First-principles data

According to r2SCAN molecular dynamics, the recoil ejection of Cu from the surface of initially bare Cu(111), then modified (added O: 1.5 per nm²) (kick along the outward normal to the Cu atom, which has 9 Cu-Cu and 1 Cu-O bonds to the surface and lies 1.09 Å below the highest atom, 0.66 nm² cell at 0 K, one trajectory after a recoil of 6.243 eV) has a magnetisation integrated within the Cu's atomic spheres at t = 114.45 fs of 0.00 μB and a magnetisation integrated within the Cu's atomic spheres at t = 156.45 fs of 0.26 μB.